Within r²SCAN+rVV10, the band of the rock of CH3 bonded to Si (mixed with the antisymmetric Si-C stretch of CH3 bonded to Si; the 3rd highest in wavenumber of 3 such; 3 modes per cell) at the reacting site after the step SiMe3(NMe2) → SiMe3* + NMe2* on pristine m-HfO2(-111) surface (cell area 1.3 nm²) (remark: such values missed their lab check in r2SCAN+rVV10; the product may have lower forms) is found to have a harmonic wave number of the lowest-energy mode in the band of 656 cm^-1 and a highest harmonic frequency in the band of 689 cm^-1.
Within harmonic transition-state theory on optB88-vdW//rev-vdW-DF2, dissociation of H from adsorbed AlH3(N(CH3)3), leaving AlH2(N(CH3)3)* with H* also adsorbed, at Mo(110) (remark: the same calculation in rev-vdW-DF2 missed its lab check on barriers; it probably has a faster way to split) is found to have a 200 °C forward rate constant, log10(k/s⁻¹) of 12.3, a 300 °C forward rate constant, log10(k/s⁻¹) of 12.4, a 400 °C forward rate constant, log10(k/s⁻¹) of 12.5, a log10 of the reverse rate constant in s⁻¹ at 300 °C, per site at unit coverages of 11.0 and a log10 of the probability of reaction per surface impingement from the gas at 300 °C of 0.0.
The etch step (*O)3Si(OSi(CH3)3) + HCl(g) → (*O)2SiCl(OSi(CH3)3) + *OH (HCl breaking the Si-O back bond) on trimethylsilylated amorphous SiO2 (2.1 OSi(CH3)3 nm⁻², 2.1 OH nm⁻²) (at the Si atom initially coordinated to four O atoms at 1.59, 1.61, 1.65 and 1.65 Å, breaking the 1.65 Å bond, 1.45 nm² supercell) was studied in r²SCAN+rVV10 (remark: one patch of a glass that a learned potential made; one site of one small amorphous model), where its ZPE(TS) − ZPE(adsorbed reactant) equals 0.04 eV, its ZPE correction to ETS (referenced to the separated reactants) equals 0.09 eV, its ZPE correction to the reactant adsorption energy equals 0.05 eV and its ΔZPE of reaction, from isolated reactants to product equals 0.11 eV.
Within DFT-r2SCAN, a complex of added H and an N dangling bond (two Si nearest neighbors) in the vicinity of the Si3N4/Si(001) interface (4.2 Å into the a-Si3N4 from interface 2) (remark: one site in one model; a lower structure may be missing; not checked against measurements) is found to have a hydrogen binding energy referenced to the free atom for a Fermi level at the silicon valence band edge (positive when bound) of 4.18 eV, an Eb vs. free H atom (EF at Si midgap, positive if bound) of 3.80 eV and a H binding energy with respect to the isolated atom, Fermi energy at the conduction-band edge of Si (positive if binding is favourable) of 3.42 eV.
Within HISS, a nearest-neighbor H_i–O_i pair in IGZO in P2/m (cation-ordered cell, M = 1 μB at charge 0, M = 0 μB at charge -1) (remark: one charge is never the lowest (negative U); such values missed their lab check) is found to have a vertical luminescence energy for conduction-band electron capture, initial defect charge 0 of 0.33 eV, an E_opt (vertical), electron photoionization to the conduction band from charge -1 of 3.55 eV, a vertical luminescence energy for valence-band hole capture, initial defect charge -1 of 0.49 eV and an E_opt (vertical), hole photoionization to the valence band from charge 0 of 3.71 eV.
thermal Ru ALD (Ru(cymene)(CHD) + O3) on Ru(0001) (doses: 10 Pa for 2 s then 100 Pa for 10 s, with 5 s purges, chd: 1,3-cyclohexadiene, cymene: p-cymene) was studied in a mean-field microkinetic model on r²SCAN+rVV10//rev-vdW-DF2 (worse than guessing on published processes) (remark: this model missed its lab check; the model has no sink for the precursor's carbon, so any that stays limits growth; no growth of Ru, with solid RuO2 favoured; that may be false, as this functional puts deposition too far uphill), where its net Ru gain per ALD cycle at a substrate temperature of 100 °C equals 0.00 atoms/nm² and its net Ru gain per ALD cycle at a substrate temperature of 200 °C equals 0.00 atoms/nm².
Sn_Si in free-standing monolayer WSi2N4 was studied in rev-vdW-DF2 (remark: an unsure charge correction; such values missed their lab check), where its (−1/−2) level relative to the valence band maximum equals 1.50 eV, its (−1/−2) level's depth below the conduction band minimum equals 0.58 eV and its ε(-1/-2) vs. vacuum equals -3.85 eV.
tetragonal (P42/nmc) HfO2 with Nb on 12.5% of the cation sites and N on 6.25% of the anion sites (stress-free, one quasi-random Hf28Nb4O60N4 cell) was studied in DFT-HSE06 (remark: not checked against measurements; the tetragonal cell is distorted, and is tetragonal only on average), where its minimum pseudocubic lattice parameter equals 5.055 Å, its pseudocubic lattice parameter bpc, with apc ≤ bpc ≤ cpc equals 5.065 Å and its longest pseudocubic axis equals 5.224 Å.
Mn on the Ni site at the (110) twin boundary in MnP-type NiSi (one impurity atom per 0.68 nm²) was studied in DFT-r2SCAN (remark: not checked against measurements; the fracture surfaces are metastable), where its ΔW_sep per solute atom (Rice-Wang), solute at the most stable site of either fracture surface, negative for embrittlement equals -0.19 eV, its segregation-induced change in ideal work of fracture per unit area, solute at its most stable site on either fracture surface equals -0.04 J/m² and its surface segregation energy from a substitutional site in bulk NiSi, solute at its most stable site on either fracture surface (negative if bound) equals -0.33 eV.
GaMe2(OiPr) adsorbed on bare Cu(111) (coverage 0.67 × 10¹⁴ cm⁻², molecular state) was studied in vdW-DF2, where its shortest O-Cu bond length between adsorbate and surface equals 2.07 Å.
Within HSE06 + Boltzmann transport with a constant mean free path, titanium arsenide in P63/mmc (structure optimized with r2SCAN) (remark: the same calculation in r2SCAN missed its lab check) is found to have a 295 K ordinary Hall coeff. (low field, B along a, − for electrons, + for holes) of -1.64 ×10⁻¹⁰ m³/C, a 295 K low-field ordinary Hall coefficient (B along c, electrons negative, holes positive) of -4.94 ×10⁻¹⁰ m³/C and an ordinary ⟨RH⟩ (295 K, B → 0, orientation average) of -2.74 ×10⁻¹⁰ m³/C.
the aqueous equilibrium [WO2F3(OH)]²⁻ + HF ⇌ [WO2F4]²⁻ + H2O was studied in ωB97M-V/SMD//B3LYP-D4 with no outer waters (remark: not checked against measurements, and ωB97M-V/SMD's mean absolute error on binding constants is 8.1 log units), where its log_10 K (25 °C) equals 8.1 and its ΔrG° at 25 °C equals -46.1 kJ mol⁻¹.